First-principles data

- In2BiSb (space group P-4m2): hybrid DFT (HSE06) (remark: doubtful: it includes the strain energy of another functional's geometry) mixing enthalpy with respect to F-43m InSb and F-43m InBi 5.709 meV/atom
- cubic In4Bi3Sb (space group P-43m): DFT-LDA mixing enthalpy with respect to F-43m InSb and F-43m InBi 3.701 meV/atom, highest Γ-point phonon frequency of the simulation cell 166.5 cm⁻¹